Calculated properties

crystal  system  theory  remark  core-level Ir 4f7/2 binding energy (from the Fermi level, calibrated to one measured line) [eV]  core-level Ir 4f7/2 binding-energy shift (relative to the substrate's own line) [eV]
pristine iridium (111) substrate  surface Ir atom (bonded to 9 Ir, and to C of the adsorbate; 0.2 Å above the adsorbate-free surface's top heavy atom) beside intact adsorbed Mo(CO)6, coverage 0.98 per nm²  PBEsol ΔSCF on r2SCAN+rVV10 geometries  its lab check passed, but had no case like this; at best metastable, as a reacted form is lower  60.74  -0.07